We ran HSE06 on a Si dangling bond (backed by three N) near the interface of SiO2 on Si3N4 (model 2) (d_int = 2.3 Å (in a-Si3N4, from interface #1)) (remark: one site in one model) and found that its total spin magnetic moment (q = -1) is 0.00 Bohr magnetons, its nearest-neighbour distance of the Si atom (Si–N), q = -1 is 1.787 Å and its intrinsic atomic orbital (IAO) partial charge of Si in charge state -1 is 0.60 e.
When Cl⁺ fragment ion production via e⁻ + SnCl(OH)2 → Sn(OH)2 + Cl⁺ + 2e⁻ in the gas phase is calculated with CCSD(T)//ωB97X-D3(BJ) (remark: not checked against measurements), the thermochemical threshold at 0 K is 14.64 eV.
When the reaction Ge (second layer) + Si (top layer) → Ge (top layer) + Si (second layer) (direct exchange between the top two layers; the two bonded atoms swap places directly, with no adatom or vacancy to help) on H-covered Si(001)-2×1 (2.36 nm² cell) is calculated with HSE06-D3(BJ)//r2SCAN+rVV10 (remark: not checked against measurements; a bare dimer is flat rather than buckled in some state), the reaction energy, E(products) − E(reactants) is 0.10 eV.
When Cl_O in amorphous In-Zn oxide (In:Zn = 1:3) (charge +1, as a chloride ion, with Cl bonded to Zn at 2.34 Å, Zn at 2.44 Å, Zn at 2.53 Å, In at 2.81 Å) is calculated with r²SCAN (remark: a learned potential made the glass), the harmonic wavenumber of the highest localised defect vibration (host immobilised) is 256 cm^-1 and the Bader charge of that Cl is -0.66 e.
When the gas-phase dissociative electron attachment e⁻ + InH3(NCMe) → InH2(NCMe)⁻ (as loosely held pieces) + H (NCMe: acetonitrile) is calculated with PBE0-D3(BJ)//ωB97X-D3(BJ) (remark: not checked against measurements), the thermochemical threshold at 0 K is 1.60 eV.
When the aqueous conversion of [CeF4(H2O)2]⁻ (distorted octahedral, doublet) to [CeF4(H2O)3]⁻ (capped trigonal prismatic, doublet) (reaction balanced with liquid water) is calculated with LC-ωPBE-D3(BJ)/SMD//B3LYP-D4 with no outer waters (remark: not checked against measurements), the standard-state Gibbs free energy change (25 °C) is 15.4 kJ mol⁻¹.
We ran B2GP-PLYP-D3(BJ)//ωB97X-D3(BJ) on the gas-phase dissociation SnH3(NHMe) → SnH3 + NHMe (remark: not checked against measurements) and found that its BDE at 0 K is 2.82 eV.
When CH3NCH2 adsorbed on Ru/Si-terminated CsCl-type RuSi(110) is calculated with r2SCAN+rVV10//rev-vdW-DF2 (remark: the same calculation in rev-vdW-DF2 missed its lab check on binding energies), the harmonic-oscillator adsorption free energy at 10 Pa, 200 °C is 0.03 eV, the harmonic-oscillator adsorption free energy at 10 Pa, 300 °C is 0.31 eV and the harmonic-oscillator adsorption free energy at 10 Pa, 400 °C is 0.59 eV.
We ran transition-state theory on rev-vdW-DF2//r2SCAN+rVV10 on the reaction Hf(NO3)4 → HfN4O12* (with its ring open) at a full inhibitor layer of acetic acid (bound by AcOH → C2H3O2* + ½ H2; 7.4 per nm²) on clean W(110) (A = 1.48 nm², P = 10 Pa) (remark: not checked against measurements; a higher saddle may lie on the way; an unconfirmed saddle; its electronic state is in doubt; other bonds change too; the adsorbed precursor is ionized, so this holds only at about one per cell; the inhibitors move aside, over an unknown barrier; with estimated vibrations) and found that its log10 of the first-order rate constant for reaction of the adsorbed species, in s⁻¹, at 250 °C is 6.8.
We ran optB88-vdW//rev-vdW-DF2 on the dissociation step *Rh(CH2CHCH2)(CO) → *Rh(CO) + *CH2CHCH2 on the (110) facet of RhAl terminated by both Al and Rh (remark: the same calculation in rev-vdW-DF2 missed its lab check; close to its periodic image, so may depend on the cell's size) and found that its intrinsic activation energy of the surface step, from the adsorbed reactant is 1.06 eV.
When a Zn-on-In antisite defect (ZnIn) in InGaZnO4 (P2/m, monoclinic) (Ga and Zn ordered in rows, charge +1, spin 1, on the In site with 6 O at a mean 2.19 Å, about Cs symmetry, nucleus: In with 6 O at 2.15 to 2.24 Å, 2.24 Å from the atom with the most spin, mean of 2 alike) is calculated with HSE06 (remark: the isotropic part lacks core polarization), the ¹¹⁵In isotropic hyperfine constant is -29.0 MHz and the ¹¹⁵In anisotropic HF coupling A_aniso (A∥ = A_iso + 2A_aniso) is -0.62 MHz.
When Ta in an interstitial position (Ta_i) in ordered PbZr0.5Ti0.5O3 (R3m, rhombohedral) is calculated with DD-RSH-CAM (remark: a lower state may be missing; the guest may have taken a host atom's site; an unsure finite-size correction; this method missed its lab check on levels), the emission linewidth at 300 K for hole capture by the +4 charge state is 0.56 eV.